{"formula": "BaSn", "sg": "Pm-3m", "xc": "r²SCAN", "formation energy [eV/atom]": -0.62}